Computed values

At the r2SCAN+rVV10 level, HF on a clean Ge(111) slab with a (2×2) adatom–rest-atom structure (undissociated, 0.60 molecules/nm²) shows a shortest nonbonded distance from adsorbate H to surface Ge of 2.32 Å and a largest change in F-H bond length on adsorption of 0.025 Å.